Compound & System & Method & Remark & Result \\
\hline
near-interface Ge dangling bond with three Ge back-bonds at GeO$_2$/Ge(001) & 0.9 Å into the Ge from interface 1, total charge 0, reaction: Ge-H + HCl → Ge-Cl + H2 & r2SCAN & one path at one site in one model; not checked against measurements & E(initial) w.r.t. isolated passivated site (q = 0) + gas-phase HCl 0.21 eV; transition-state energy E$_{TS}$ referenced to the isolated neutral passivated dangling bond and HCl(g) 1.88 eV; final-state energy minus the summed energies of the separate neutral passivated site and gas-phase HCl molecule 0.81 eV; reaction energy for infinitely separated reactants and products 0.08 eV \\
near-interface Si dangling bond with three Si back-bonds at HfO$_2$/Si(001) & 0.7 Å into the Si from interface 2, the lower (001) face of Si against HfO2, total charge 0, reaction: among the atoms of Si-H + HCl, a step that breaks Si-H, O-H and Hf-Cl and forms Si-Cl, Hf-Cl, Hf-H and H-H & RPBE & one path at one site in one model; not checked against measurements & E(initial) w.r.t. isolated passivated site (q = 0) + gas-phase HCl 0.58 eV; final-state energy minus the summed energies of the separate neutral passivated site and gas-phase HCl molecule 0.41 eV \\